VASP (HSE06 single points, Freysoldt) gives threefold vacancy beside Al in HfO2, 4 nm on 3 nm of SiO2 a binding energy of 1.26 eV, a memory window of 3.75 V, a log10 of the retention time in s of 3.49 and a log10 of the erase time in s of -3.19.